Computed values

Within rev-vdW-DF2//r²SCAN+rVV10, atomic O adsorbed on α-cristobalite SiO2(101) with 4.9 single silanols per nm² (coverage 0.61 per nm², reacted: O2H (with OH from the surface, on Si)) (remark: the same calculation in r2SCAN+rVV10 missed its lab check; other products may be lower) is found to have a reactive adsorption energy from the gas (negative if exothermic) of -2.21 eV.
the gas-phase ion-pair formation e⁻ + GaH3(thf) → GaH3⁻ + THF⁺ + e⁻ (thf: tetrahydrofuran) was studied in PBE0-D3(BJ)//ωB97X-D3(BJ) (remark: not checked against measurements), where its thermochemical threshold Eth(0 K) equals 9.37 eV.
the aqueous cleavage of the P-O bond of PO(OH)2-OSi(OH)3 (a cluster model of phosphosilicate glass) by water (helped by H3PO4) (3 further explicit waters, etchant at 1 mol/L, associative path) was studied in ωB97M-V/SMD//B3LYP-D4 (remark: this method missed its lab check), where its ΔE‡_elec(gas) contribution to ΔG‡ (25 °C) equals -95.3 kJ mol⁻¹, its implicit solvation contribution to the free energy barrier at 25 °C equals 115.4 kJ mol⁻¹, its contribution of the zero-point energy change to the free energy of activation at 25 °C equals 13.2 kJ mol⁻¹, its ΔH_therm contribution to ΔG‡(25 °C) equals -6.9 kJ mol⁻¹ and its entropic barrier −TΔS‡ at 25 °C equals 71.0 kJ mol⁻¹.
Within ωB97M-V//ωB97X-D3(BJ), the gas-phase dissociative electron attachment e⁻ + SnMeCl3 → SnCl3 + CH3⁻ (remark: not checked against measurements) is found to have a thermochemical threshold Eth(0 K) of 2.86 eV.
[Cu(C6H5N3)(H2O)5]2+ (solvent: water) (octahedral, doublet, ligand bound by 1 ring N, protonated at ring N; ligand, in any protonation state: benzotriazole) was studied in ωB97M-V/SMD//B3LYP-D4 with no outer waters (remark: a structure keeps a stray imaginary mode), where its IAO charge on Cu equals 1.45 e, its intrinsic atomic orbital charge on the benzotriazole ligand equals 0.18 e, its mean IAO partial charge on the H₂O ligands equals 0.07 e, its net atomic charge of the most positive H from IAO population analysis equals 0.442 e and its atomic spin population of copper equals 0.79.
Within RPBE-D3//r²SCAN+rVV10, GeCl4 adsorbed on fluorinated monoclinic HfO2(-111), with 18.3 F per nm² (coverage 0.76 per nm², intact) (remark: not checked against measurements; the surface is metastable, as it has a lower form) is found to have an energy of adsorption, negative when adsorption is favorable of -0.38 eV.
Within transition-state theory on ωB97M-V//r²SCAN+rVV10, the reaction Ru(tmm)(CO)3 → Ru(tmm)(CO)2* + CO (Ru(tmm)(CO)3 = tricarbonyl(trimethylenemethane)ruthenium) at a full inhibitor layer of butanethiol (bound by BuSH + OH* → C4H9S* + H2O; 3.0 per nm²), less one molecule per cell, on hydroxylated m-ZrO2(-111) slab carrying 4.5 bridging OH per nm² (supercell area 1.33 nm², p_gas = 10 Pa) (remark: not checked against measurements; from a constrained structure, not a true saddle; the constraint may raise the top; with estimated vibrations) is found to have a log10 k_fwd (k_fwd in s⁻¹, adsorbed reactant) at 250 °C of -4.4.
Within r²SCAN, Cl_O in amorphous In-Ga-Zn-O (In:Ga:Zn = 5:1:3) (threefold O site in the pristine host, with Ga at 1.79 Å, Zn at 1.88 Å and In at 2.10 Å) (remark: a learned potential made the glass; not checked against measurements; one site in one model) is found to have a reaction energy ΔE for V_O (charge 0) + ½Cl2 → filled site (charge +1) with EF at the conduction band minimum (negative if favourable) of -1.79 eV and a reaction energy ΔE for V_O (charge +2) + ½Cl2 → filled site (charge +1) with EF at the conduction band minimum (negative if favourable) of -0.72 eV.
Within harmonic transition-state theory on rev-vdW-DF2, Ta(CH3)2* + H* → Ta(CH3)* + CH4* on Al-terminated Al3Ta(110) (remark: this method missed its lab check on barriers) is found to have a base-10 logarithm of the per-site reverse rate constant in s⁻¹ at 300 °C and unit coverages of 4.3.
Within HSE06 (partly with r²SCAN force constants) + T-matrix and Boltzmann transport, a Ge-on-Zn substitution in ZnInGaO4 (R3m, No. 160) (ordered structure, charge state +2, phonon-carrier scattering neglected, defect concentration 1×10²⁰ cm⁻³, directionally averaged) (remark: the same calculation in r2SCAN missed its lab check on dopants that give free carriers; the real, disordered material conducts heat much less well) is found to have a lattice thermal conductivity at room temperature with defect scattering from the mass difference only of 25.3 W m⁻¹ K⁻¹.
Within ωB97M-V//r²SCAN+rVV10 with a CCSD(T) cluster correction, the reaction N-H* + Si2Cl6 → N-Si(SiCl3)Cl2* + HCl (first ligand exchange; SiCl3 = trichlorosilyl) on β-phase Si3N4(0001) with surface group densities of 6.0 nm⁻² (NH2) and 6.0 nm⁻² (NH) (1.50 nm² surface cell) (remark: not checked against measurements; other bonds change too) is found to have a reaction energy from separated reactants to separated products of -0.46 eV, a ΔE_rxn from the separated reactants to the adsorbed products, prior to desorption of -1.17 eV and a ΔE_des of the gaseous product of 0.72 eV.
a 4-layer stack of WS2 in AbA BcB AbA BcB stacking (sites lettered from the bottom, anions in capitals) was studied in HSE06 on r²SCAN+rVV10 geometries (remark: not checked against measurements), where its valence band maximum at the Γ point with respect to the top-surface vacuum level equals -5.574 eV, its share of the VBM partial charge density in layer 1 from the bottom equals 11 %, its share of the VBM partial charge density in layer 2 from the bottom equals 42 %, its share of the VBM partial charge density in layer 3 from the bottom equals 37 %, its share of the VBM partial charge density in layer 4 from the bottom equals 10 % and its conduction band minimum at K relative to the top vacuum level equals -3.853 eV.